Cu6Ru6NbIr3 (P3m1)
functional: DFT-LDA
remark: doubtful: it includes the strain energy of another functional's geometry
ΔE_mix vs. P3̄m1 Cu₃Ru₃Ir₂ and P3̄m1 Cu₃Ru₃Nb₂: 26.93 meV per atom